[r2SCAN+rVV10] Rb₂UO₂I₄ (#12): hole mass (along b) = 0.71 m_e, hole mass (at 17° from [101]) = 1.1 m_e, hole mass (at 18° from [10−1]) = 25 m_e